| compound | symmetry | theory | result |
|---|---|---|---|
| KAmNb4O12 | Amm2 | r²SCAN | b-axis hole effective mass 3.1 m₀; mh* along c 3.5 m₀; mh* along a 23 m₀ |
| Rb3PdF5 | P4/mbm | r²SCAN | effective hole mass parallel to the ab plane 33 m₀ |